Computed values

DFT (PBEsol) run on La5Ir2Zn5, (100) film, about 12 Å thick (on the ordered crystal's own axes), with Sm for the outermost La finished: ⟨dNN⟩ = 2.686 Å, distance between the outermost atomic planes = 10.52 Å
r2SCAN meta-GGA run on Ti2TaRu6Al3(10-10) surface (space group P-3m1), slab thickness = 11.1 Å finished: work function Φ = 4.17 eV
DFT (PBEsol) run on WAl (space group P4/nmm), (101) surface, 11.3 Å film finished: surface energy per unit area = 3.00 J/m²
r2SCAN meta-GGA run on RuPd3Ge4 (space group Pm) finished: formation energy = -0.40 eV atom⁻¹
DFT (PBEsol) run on FePtNi (space group P4mm), neutral iron antisite on the platinum site (next to 5 Ni and 8 Pt), 24-atom simulation cell, with respect to the elemental phases finished: defect formation enthalpy ΔHf = -0.22 eV
r2SCAN+SOC run on YIn3Te4 (space group R-3m), neutral indium self-interstitial, 32 atoms per supercell finished: density of electronic states g(E) within roughly 0.4 eV on either side of the Fermi level = 0.302 states/eV per atom
rev-vdW-DF2 run on B4PN3 (space group Imm2) finished: conduction-band effective mass = 0.46 m₀
HSE06 hybrid DFT run on Ti2V5W5 (space group P3m1), Ta substituting for V (next to 2 Ti, 3 V and 9 W), 1 in 15 finished: substitutional energy = -0.04 eV
HSEsol run on ZrSnS2Te2 (space group Pm) finished: density of electronic states g(E) within roughly 0.2 eV on either side of the Fermi level = 0.218 states/eV per atom
HISS+SOC run on BiTe2Br4 (space group P-1), sheet, 2 layers finished: ionization potential (IP) = 7.35 eV
r2SCAN meta-GGA run on Mo3B2 (space group P4/mbm), copper substitutional on molybdenum (12-fold site), 1-in-18 replacement finished: cell parameter a = 5.986 Å, unit cell dimension c = 3.146 Å, average distance from the impurity site to the 12 nearest atoms = 2.605 Å, ΔV_atom/V_atom = -1.152 %
PET-OMAD-S (machine-learned potential) run on BaIrIn2 (space group R3m), Zn substituting for In (site 2 of 2), 1 in 16 finished: substitutional energy = 0.27 eV
r2SCAN meta-GGA run on LuCd, slab model of the (110) surface, ~13 Å thick, outermost Cd replaced by Hg finished: work function Φ = 3.79 eV
r2SCAN-L run on Ti8CN4 (space group R-3m) finished: density of electronic states g(E) within roughly 0.4 eV on either side of the Fermi level = 0.557 states/eV per atom
MS0 run on TaNb5As2P4 (space group P1), neutral tantalum vacancy, 48-atom simulation cell, with respect to the elemental phases (remark: doubtful: it includes the strain energy of another functional's geometry) finished: defect formation enthalpy ΔHf = 4.34 eV
r2SCAN-L run on CsAsF4 (space group C2), (100) surface, 7.6 Å film finished: computed minimum direct band gap = 5.099 eV
TASK run on KMgCuS2 (space group P-1), bismuth substitutional on sulfur, 1-in-12 replacement finished: M_tot per cell = 1 μ_B, largest local spin magnetic moment μ_spin = 0.297 μ_B
PET-OMat-S (machine-learned potential) run on GdNbO4 (space group C2/c), (010) surface, 16.5 Å film finished: surface energy per unit area = 0.92 J/m²
DFT (PBEsol) run on Mn5Co (space group Cmmm) (remark: doubtful) finished: bulk modulus B = 208 GPa
r2SCAN meta-GGA run on Sn3Ge7Si2 (space group Cm), neutral Sn vacancy (site 2 of 3), 36-atom cell, from the pure elements finished: defect formation enthalpy ΔHf = 2.64 eV
r2SCAN meta-GGA run on inverse trirutile Cr2TeO6(001) surface, slab thickness = 13.7 Å finished: largest local spin magnetic moment μ_spin = 2.572 μ_B
HISS run on AgIn3Sn2S8 (space group R3m), P substituting for Sn (6-fold site), 1 in 4 finished: density of electronic states g(E) within roughly 0.4 eV on either side of the Fermi level = 0.087 states/eV per atom
r2SCAN meta-GGA run on Au8Ag3Al2 (space group Cmmm), silicon substitutional on aluminum, 1-in-4 replacement finished: density of electronic states g(E) within roughly 0.4 eV on either side of the Fermi level = 0.297 states/eV per atom
r2SCAN+SOC run on Ta5W(110) surface (space group P4/mmm), slab thickness = 9.2 Å finished: surface energy per unit area = 2.69 J/m²
r2SCAN meta-GGA run on HfVGe(001) surface (space group P4/nmm), slab thickness = 14.4 Å finished: density of electronic states g(E) within roughly 0.2 eV on either side of the Fermi level = 0.945 states/eV per atom
DFT (PBEsol) run on Ir4CuAl5 (space group P4/mmm), (101) surface, 8.8 Å film finished: work function Φ = 4.30 eV
DFT (PBEsol) run on Pd5Au2Cu (space group Pbam) finished: density of electronic states g(E) within roughly 0.4 eV on either side of the Fermi level = 1.106 states/eV per atom
PET-OMat-S+D3(BJ) (machine-learned potential) run on Ag6Ga4Al2Se9S3 (space group P1) finished: GH = 16.38 GPa, Hill-averaged Young's modulus = 43.64 GPa, maximum phonon frequency at Γ (simulation cell) = 421.3 cm⁻¹, mixing enthalpy with respect to I-4 Ag3Ga2AlSe6 and I-4 Ag3Ga2AlS6 = 1.131 meV atom⁻¹, Hill-averaged Poisson ratio = 0.332, polycrystalline longitudinal sound velocity = 3.512 km s⁻¹
DFT (PBEsol) run on Fe2IrCo2NiGa2 (space group P-4m2), neutral nickel antisite on the gallium site, 32 atoms per supercell (remark: doubtful) finished: M_tot per cell = 34.85 μ_B
SCAN run on Mo4Se3Te5 (space group Pm), S substituting for Se (site 1 of 3), 1 in 6 (remark: doubtful: it includes the strain energy of another functional's geometry) finished: substitutional energy = -0.28 eV
DFT (PBEsol) run on L21 MnCo2Si, aluminum substitutional on cobalt, 1-in-16 replacement finished: density of electronic states g(E) within roughly 0.4 eV on either side of the Fermi level = 0.391 states/eV per atom, spin polarization around the Fermi energy = 42.78 %, M_tot per cell = 40 μ_B, largest local spin magnetic moment μ_spin = 2.981 μ_B
vdW-DF2 run on PdAuBi4 (space group P21/c), (001) surface, 10.2 Å film finished: density of electronic states g(E) within roughly 0.2 eV on either side of the Fermi level = 0.476 states/eV per atom